| Compound | Space group | Method | Mean electron effective mass [m_e] |
|---|---|---|---|
| MgBeZnSe3 | P3m1 | r²SCAN | 0.18 |